Calculated properties

amorphous SiO2 with 4.1 OH per nm², reaction MoF6 → MoF5* + F* at a full inhibitor layer of acetic acid (bound by AcOH + OH* → C2H3O2* + H2O; 3.4 per nm²), less one molecule per cell,, 1.45 nm² cell by HSE06-D3(BJ)//r2SCAN+rVV10 (remark: not checked against measurements; an unconfirmed saddle; one patch of a glass that a learned potential made; the slab has a lower form) -> ΔE‡ relative to the separated reactants 1.01 eV, transition-state energy relative to the adsorbed state 1.25 eV
Ru(PF3)2 on Ru(0001) by rev-vdW-DF2 -> shortest bond between an Ru atom of the adsorbate and an Ru atom of the surface 2.40 angstrom, smallest bond length between P of the adsorbate and Ru of the surface 2.17 angstrom, ruthenium–phosphorus bond length in the adsorbate 2.21 angstrom, max. F-P bond length (adsorbate) 1.66 angstrom, ruthenium–fluorine bond length in the adsorbate 2.37 angstrom